Simulation summary

When Tl2NaLaF6 (I4/m, tetragonal) is calculated with HSE06, the mean electron effective mass is 0.50 m_e.

When Ba3Ga4Ge2 (C2/m, monoclinic) (under biaxial strain of +1.5% in the (001) plane) is calculated with MACE-MPA-0 (machine-learned potential), the volume is 28.9 Å³/atom.

We ran vdW-DF2 on LaLuAl2O6 (P4/mmm, tetragonal) (pressurized to 12 GPa) (remark: doubtful) and found that its hole mass (harmonic mean over directions) is 0.935 m_e.

We ran SG4 on CdHg5S2Te4 (P3m1, trigonal) and found that its lowest optical phonon at the zone centre (negative if imaginary) is 14.77 cm⁻¹.